Calculated properties

r²SCAN+rVV10 run on MnPSe3 (manganese selenophosphate) (space group C2/m, no. 12) finished: rms displacement at 298 K (Se, a) = 0.107 Å, rms displacement at 298 K (Se, b) = 0.106 Å, rms displacement at 298 K (Se, c) = 0.129 Å
r2SCAN run on Nd4Si3S12 (space group R3c, no. 161) finished: rms displacement at 298 K (Nd, c) = 0.113 Å, rms displacement at 298 K (Nd, perpendicular to c) = 0.113 Å, rms displacement at 298 K (Si, c) = 0.091 Å, rms displacement at 298 K (Si, perpendicular to c) = 0.090 Å, rms displacement at 298 K (S, c) = 0.104 Å, rms displacement at 298 K (S, perpendicular to c) = 0.110 Å
r2SCAN run on NaInW2O8 (space group P2/c) finished: rms displacement at 298 K (Na, a) = 0.099 Å, rms displacement at 298 K (Na, b) = 0.116 Å, rms displacement at 298 K (Na, c) = 0.111 Å, rms displacement at 298 K (In, a) = 0.073 Å, rms displacement at 298 K (In, b) = 0.078 Å, rms displacement at 298 K (In, c) = 0.071 Å
r²SCAN+U run on NiZnAgF6 (space group C2/c, no. 15) finished: rms displacement at 298 K (Ag, a) = 0.087 Å, rms displacement at 298 K (Ag, b) = 0.096 Å, rms displacement at 298 K (Ag, c) = 0.085 Å, rms displacement at 298 K (Zn, a) = 0.090 Å, rms displacement at 298 K (Zn, b) = 0.091 Å, rms displacement at 298 K (Zn, c) = 0.112 Å
r2SCAN run on SnSrSi3O9 (space group P-6c2, no. 188) finished: rms displacement at 298 K (Sr, c) = 0.119 Å, rms displacement at 298 K (Sr, perpendicular to c) = 0.095 Å, rms displacement at 298 K (Sn, c) = 0.059 Å, rms displacement at 298 K (Sn, perpendicular to c) = 0.067 Å, rms displacement at 298 K (Si, c) = 0.067 Å, rms displacement at 298 K (Si, perpendicular to c) = 0.064 Å
r2SCAN run on Ag3GeSe2S2 (space group C2) finished: rms displacement at 298 K (Ag, a) = 0.182 Å, rms displacement at 298 K (Ag, b) = 0.190 Å, rms displacement at 298 K (Ag, c) = 0.186 Å, rms displacement at 298 K (Ge, a) = 0.127 Å, rms displacement at 298 K (Ge, b) = 0.128 Å, rms displacement at 298 K (Ge, c) = 0.126 Å
r²SCAN+rVV10 run on NbS2Cl2 (space group C2/m) finished: rms displacement at 298 K (Cl, a) = 0.103 Å, rms displacement at 298 K (Cl, b) = 0.105 Å, rms displacement at 298 K (Cl, c) = 0.111 Å
r2SCAN run on Cs3PuO4(OH)2·3H2O (space group C2/c, no. 15) finished: rms displacement at 298 K (O, a) = 0.157 Å, rms displacement at 298 K (O, b) = 0.161 Å, rms displacement at 298 K (O, c) = 0.155 Å, rms displacement at 298 K (H, a) = 0.186 Å, rms displacement at 298 K (H, b) = 0.204 Å, rms displacement at 298 K (H, c) = 0.182 Å
r2SCAN run on monoclinic Cu2SiS3 finished: rms displacement at 298 K (Cu, a) = 0.123 Å, rms displacement at 298 K (Cu, b) = 0.117 Å, rms displacement at 298 K (Cu, c) = 0.118 Å, rms displacement at 298 K (Si, a) = 0.081 Å, rms displacement at 298 K (Si, b) = 0.082 Å, rms displacement at 298 K (Si, c) = 0.082 Å
r2SCAN run on AlGa2Cu8 (space group C2/m, no. 12) finished: rms displacement at 298 K (Al, a) = 0.081 Å, rms displacement at 298 K (Al, b) = 0.082 Å, rms displacement at 298 K (Al, c) = 0.082 Å
r²SCAN+rVV10 run on K2CuVS4 (space group Fddd) finished: rms displacement at 298 K (K, a) = 0.160 Å, rms displacement at 298 K (K, b) = 0.155 Å, rms displacement at 298 K (K, c) = 0.149 Å, rms displacement at 298 K (Cu, a) = 0.095 Å, rms displacement at 298 K (Cu, b) = 0.140 Å, rms displacement at 298 K (Cu, c) = 0.153 Å
r2SCAN run on HfAlCuS4 (space group Imma, no. 74) finished: rms displacement at 298 K (Hf, a) = 0.096 Å, rms displacement at 298 K (Hf, b) = 0.086 Å, rms displacement at 298 K (Hf, c) = 0.096 Å, rms displacement at 298 K (S, a) = 0.080 Å, rms displacement at 298 K (S, b) = 0.084 Å, rms displacement at 298 K (S, c) = 0.085 Å
r2SCAN run on BeCu2GeSe4 (space group I-42m, no. 121) finished: rms displacement at 298 K (Se, c) = 0.089 Å, rms displacement at 298 K (Se, perpendicular to c) = 0.091 Å
r2SCAN run on BaReH9 (space group Cmcm) finished: rms displacement at 298 K (Ba, a) = 0.118 Å, rms displacement at 298 K (Ba, b) = 0.130 Å, rms displacement at 298 K (Ba, c) = 0.106 Å, rms displacement at 298 K (Re, a) = 0.104 Å, rms displacement at 298 K (Re, b) = 0.105 Å, rms displacement at 298 K (Re, c) = 0.096 Å
r2SCAN run on LaMnOTe2 (space group C2/m) finished: rms displacement at 298 K (O, a) = 0.106 Å, rms displacement at 298 K (O, b) = 0.090 Å, rms displacement at 298 K (O, c) = 0.107 Å, rms displacement at 298 K (Te, a) = 0.097 Å, rms displacement at 298 K (Te, b) = 0.100 Å, rms displacement at 298 K (Te, c) = 0.110 Å
r²SCAN+U+rVV10 run on VBr2 (vanadium dibromide) (space group P-3m1, no. 164) finished: rms displacement at 298 K (V, c) = 0.120 Å, rms displacement at 298 K (V, perpendicular to c) = 0.102 Å, rms displacement at 298 K (Br, c) = 0.117 Å, rms displacement at 298 K (Br, perpendicular to c) = 0.110 Å
r²SCAN+rVV10 run on InCuSiSe4 (space group I-4, no. 82) finished: rms displacement at 298 K (Se, c) = 0.114 Å, rms displacement at 298 K (Se, perpendicular to c) = 0.107 Å
r2SCAN run on phenakite (beryllium orthosilicate) finished: rms displacement at 298 K (Be, c) = 0.066 Å, rms displacement at 298 K (Be, perpendicular to c) = 0.070 Å, rms displacement at 298 K (Si, c) = 0.051 Å, rms displacement at 298 K (Si, perpendicular to c) = 0.055 Å, rms displacement at 298 K (O, c) = 0.061 Å, rms displacement at 298 K (O, perpendicular to c) = 0.067 Å
r2SCAN run on AuMg2Sr (space group Cmcm, no. 63) finished: rms displacement at 298 K (Sr, a) = 0.117 Å, rms displacement at 298 K (Sr, b) = 0.106 Å, rms displacement at 298 K (Sr, c) = 0.125 Å, rms displacement at 298 K (Mg, a) = 0.114 Å, rms displacement at 298 K (Mg, b) = 0.133 Å, rms displacement at 298 K (Mg, c) = 0.109 Å
r²SCAN+rVV10 run on Ba2Ag2HfSe5 (space group C2/m) finished: rms displacement at 298 K (Hf, a) = 0.104 Å, rms displacement at 298 K (Hf, b) = 0.099 Å, rms displacement at 298 K (Hf, c) = 0.097 Å, rms displacement at 298 K (Se, a) = 0.120 Å, rms displacement at 298 K (Se, b) = 0.098 Å, rms displacement at 298 K (Se, c) = 0.111 Å
r²SCAN+rVV10 run on WSn3O6 (space group C2/c, no. 15) finished: rms displacement at 298 K (Sn, a) = 0.117 Å, rms displacement at 298 K (Sn, b) = 0.116 Å, rms displacement at 298 K (Sn, c) = 0.108 Å, rms displacement at 298 K (W, a) = 0.087 Å, rms displacement at 298 K (W, b) = 0.087 Å, rms displacement at 298 K (W, c) = 0.087 Å
r²SCAN+rVV10 run on ThCl4 (thorium chloride) (space group I41/a, no. 88) finished: rms displacement at 298 K (Th, c) = 0.092 Å, rms displacement at 298 K (Th, perpendicular to c) = 0.110 Å, rms displacement at 298 K (Cl, c) = 0.122 Å, rms displacement at 298 K (Cl, perpendicular to c) = 0.131 Å
r²SCAN+rVV10 run on Bi2OF4 (space group C2/c) finished: rms displacement at 298 K (F, a) = 0.106 Å, rms displacement at 298 K (F, b) = 0.130 Å, rms displacement at 298 K (F, c) = 0.133 Å
r²SCAN+U run on RuCoNaCl6 (space group C2, no. 5) finished: rms displacement at 298 K (Na, a) = 0.160 Å, rms displacement at 298 K (Na, b) = 0.157 Å, rms displacement at 298 K (Na, c) = 0.155 Å, rms displacement at 298 K (Co, a) = 0.121 Å, rms displacement at 298 K (Co, b) = 0.108 Å, rms displacement at 298 K (Co, c) = 0.141 Å